First-principles data

amorphous InGaZnO4, O atom (neighbours Ga at 1.84 Å (which has 4 O), Ga at 1.87 Å (5 O), In at 2.09 Å (5 O); 2.75 Å from the defect) at an O vacancy holding one H (charge +1; as H on metal; the missing O was bonded to 1 In, 1 Ga and 1 Zn; nearest metals Ga at 2.0 Å, In at 2.3 Å, Zn at 2.5 Å, Ga at 2.8 Å and Ga at 3.2 Å)
functional: r²SCAN
remark: such values missed their lab check; a learned potential made the glass
quadrupole coupling C_Q of ¹⁷O: 5.98 MHz
field-gradient asymmetry η: 0.32